* HgInF4 in P-1, #2: HSE06 hybrid DFT net magnetic moment 0.00 μB/atom
* Rb2MnVBr6 in P21/c, #14: r2SCAN+U+rVV10 net magnetic moment 0.80 μB/atom
* Ge2TaSe4 in P3m1: r2SCAN meta-GGA (remark: the magnetic order is undecided) net magnetic moment 0.11 μB/atom
* Sb4AsF15 in Ama2, #40: r2SCAN meta-GGA net magnetic moment 0.00 μB/atom
* Sr4ON2 in C2/m, #12: r2SCAN+rVV10 net magnetic moment 0.00 μB/atom
* K3Pb2Sn4H3 in P31m, #157: r2SCAN+rVV10 net magnetic moment 0.00 μB/atom
* TaNbTe2I2 in C2/m: r2SCAN+rVV10 net magnetic moment 0.00 μB/atom
* Cs2PdAuCl5 in P4/mmm, #123: HSE06 hybrid DFT net magnetic moment 0.00 μB/atom
* Hf2Se in P-3m1: r2SCAN meta-GGA net magnetic moment 0.00 μB/atom
* Pt4PbSb7 in R3: r2SCAN meta-GGA net magnetic moment 0.00 μB/atom
* Li3PdHF2 in R-3m, #166: r2SCAN meta-GGA net magnetic moment 0.00 μB/atom
* γ-Si3N4 in Fd-3m, #227: r2SCAN meta-GGA net magnetic moment 0.00 μB/atom
* LaSbS3 in Pnma, #62: r2SCAN meta-GGA net magnetic moment 0.00 μB/atom
* Y5Ir2 in C2/c, #15: r2SCAN meta-GGA net magnetic moment 0.00 μB/atom
* LiSiBO4 in I-4: r2SCAN meta-GGA net magnetic moment 0.00 μB/atom
* ScAlH6 in R-3, #148: r2SCAN meta-GGA net magnetic moment 0.00 μB/atom